Calculated properties

chlorine-modified α-quartz SiO2(0001), obtained from the bare siloxane-terminated surface by replacing 7.0 O/nm² with 2 Cl apiece, 1.44 nm² cell by RPBE//r2SCAN+rVV10 (remark: a rebuilt layer, which a real surface needn't reach) => modification-induced vacuum level shift, measured against the potential deep inside the slab 0.24 eV
gas-phase dissociation SiEt(NMe2)2⁺ → SiEt(NMe2)⁺ + NMe2 by ωB97M-V//ωB97X-D3(BJ) (remark: not checked against measurements) => energy change on dissociation at 0 K 4.65 eV
baddeleyite-type HfO2, Hf-site Mn, charge -2, spin 5/2, about C1 symmetry, nucleus: Mn with 7 O at 2.09 to 2.44 Å, part of the defect and with the most spin by DD-PBE0 on HSE06 geometries (remark: transition-metal guests' couplings missed their lab check; the orbital term is left out, and may be large) => A_iso(⁵⁵Mn) -165 MHz, uniaxial hyperfine parameter b of manganese-55 (defined by A∥ = a + 2b) -0.77 MHz
gas-phase DEA pathway from GaF3(CO) to F plus a GaF2(CO)⁻ ion consisting of weakly bound subunits by B2GP-PLYP-D3(BJ)//ωB97X-D3(BJ) (remark: not checked against measurements) => thermochemical threshold at 0 K 2.68 eV
Mo2C (Pbcn), bound H–vacancy pair, with the vacancy on the Mo site, by r²SCAN (remark: not checked against measurements) => log₁₀ cv for 50% H trapping at 100 °C (cv in vacancies per host atom) -4.8, log₁₀ cv for 50% H trapping at 400 °C (cv in vacancies per host atom) -2.8, log₁₀ cv for 50% H trapping at 800 °C (cv in vacancies per host atom) -1.8
interstitially incorporated Zn in amorphous Al2O3, mean over cells' lowest sites by HSE06 on r2SCAN geometries (remark: not checked against measurements; a learned potential made the glass) => (2+/0) level relative to the valence band maximum 3.71 eV
Al(C2H5)Cl(ads) → Al(C2H5)(ads) + Cl(ads) on Al-terminated RuAl(100) by RPBE//rev-vdW-DF2 (remark: this method puts whole depositions too far uphill) => reaction energy E_rxn, non-interacting separate adsorbates 0.39 eV
N_O-H complex near the amorphous Al2O3/bixbyite In2O3(001) interface, 0.1 Å into the bixbyite In2O3 from interface 1 by r²SCAN (remark: one site in one model; includes a wider rearrangement of the stack; the passivant doesn't stay bonded at the defect; not checked against measurements) => binding energy Eb referenced to an isolated H atom, positive for a bound state, with the defect charge unchanged at +3 3.72 eV, binding energy Eb referenced to an isolated H atom, positive for a bound state, with the defect charge unchanged at +2 3.83 eV, binding energy Eb referenced to an isolated H atom, positive for a bound state, with the defect charge unchanged at +1 4.41 eV, H binding energy Eb (vs. free atom, EF at the bixbyite In2O3 VBM, positive = bound) 4.10 eV